Simulation summary

ωB97M-V//ωB97X-D3(BJ) run on gas-phase reaction HSO2⁻ → SO2⁻ + H (remark: not checked against measurements) finished: dissociation energy at 0 K = 2.13 eV